DFT results

r2SCAN+U predicts that Cr₂MnO₆ (P4₂/mnm, tetragonal) has a formation energy from the elements of -1.98 eV atom⁻¹.
r2SCAN+D4 predicts that C₄N₃Cl₇ (P3, trigonal) has a computed lowest direct bandgap of 4.54 eV.